DFT results

## Ta$_3$Mo$_4$ [No. 166]
PET-OMAD-S (machine-learned potential) results
softest optical mode frequency at q = 0 (negative if unstable): 123.5 1/cm

## Ba2IrCu [R3m], -0.75% biaxial strain in the (0001) plane
PET-OMAD-S (machine-learned potential) results
remark: without LO-TO splitting
maximum zone-center phonon frequency (no LO-TO splitting): 203 1/cm